formula  symmetry  case  functional  remark  workfunction [eV]
WCo5  P-62m  (10-10) slab, slab thickness = 7.5 Å  GAM  doubtful  4.25
BaPt4Si4  I4/m  (100) slab, slab thickness = 8.4 Å  optPBE-vdW  -  4.36
TiTe  P4/nmm  two-dimensional (2D) nanosheet, 3 ML  MS-B86bl  -  3.69
SrPd2Sb  Pnma  (100) slab, slab thickness = 11.6 Å  HSE06 hybrid DFT  -  4.15
PdSn  P6_3/mmc  (10-10) slab, slab thickness = 14.1 Å  r2SCAN+rVV10  -  4.34
MnPtGe  P-6m2  (11-20) slab, slab thickness = 10.6 Å  DFT-LDA  -  4.97
In5Te2Se2S  R3m  (11-20) surface, 4.2 Å film  DFT (PBEsol)  -  4.56
Ba4Mg5Y  -  (110)-cut slab, ca. 12 Å thick, in the ordered crystal's own setting, outermost Ba sites occupied by La  DFT (PBEsol)  -  3.35
Ta6NbCo6  R-3m  (10-11) slab, slab thickness = 8.4 Å  DFT (PBEsol)  -  4.37
ZrPd2In  -  (110)-cut slab, approx. thickness 9 Å, Sn instead of the outermost In  r2SCAN meta-GGA  -  4.10
Y2Rh2Zn  Immm  (010) surface, 11.6 Å film  DFT (PBEsol)  -  3.58
CaNbBi2O8  Cmmm  (010) slab, slab thickness = 10.7 Å  HSE06 hybrid DFT  -  6.09
ZrTi3N4  I4/mmm  (100) surface, 8.6 Å film  DFT (PBEsol)  -  2.59
PtCu6  R-3  (10-11) slab, slab thickness = 12.9 Å  MS0  -  4.40
MgRhCoSi  F-43m  (110) slab, slab thickness = 8.2 Å  r2SCAN meta-GGA  -  4.36
BaMn2Ge2  I4/mmm  (101) slab, slab thickness = 7.7 Å  DFT (PBEsol)  -  3.48
Ti3Nb2Ru5  P4/mmm  (101) slab, slab thickness = 9.0 Å  r2SCAN meta-GGA  -  3.96
ScHfAu4  C2/m  (010) slab, slab thickness = 8.8 Å  r2SCAN+SOC  -  4.11
La2PdAgGe2  P-6m2  (11-20) slab, slab thickness = 8.8 Å  r2SCAN+D3(BJ)+SOC  -  3.86
Pd3Al  I4/mcm  (101) slab, slab thickness = 6.7 Å  r2SCAN meta-GGA  -  4.83
TiS2  -  Zr_Ti in a sheet, substitution level 1/12  DFT (PBEsol)  -  5.74
RuCo2Ni  R3m  (11-20) slab, slab thickness = 7.6 Å  HSE06 hybrid DFT  doubtful: the run may have ended in a false, metastable or unconverged electronic or spin state  4.20
ScZrS  P4/nmm  (100) slab, slab thickness = 3.6 Å  HSE06 hybrid DFT  doubtful  3.20
Rh2InSn  -  (100)-cut slab, approximately 9 Å thick, {110} in cubic notation, with gallium replacing the outermost indium  r2SCAN meta-GGA  -  4.66
Sr2Ir2CuSi3  Amm2  (010) slab, slab thickness = 6.3 Å  DFT-LDA  -  3.31
TiIn  Pmma  (110) slab, slab thickness = 10.2 Å  mTASK  -  3.46
MoVSe4  Pm  two-dimensional (2D) nanosheet, 1L nanosheet  TM  -  5.45
SrPtSb  P-6m2  (11-20) surface, 11.3 Å film  MS-B86bl  -  3.63
MoPd3  I4/mmm  (100) slab, slab thickness = 5.7 Å  vdW-DF3-opt2  -  5.03
Cr2HfVN4  R3m  (11-20) surface, 4.5 Å film  DFT (PBEsol)  -  3.98
RhAg3Zn4  P4/mmm  (110) surface, 6.5 Å film  HSE06 hybrid DFT  -  4.43
ScAu8Ag2  C2/m  (100) slab, slab thickness = 7.1 Å  DFT (PBEsol)  -  4.48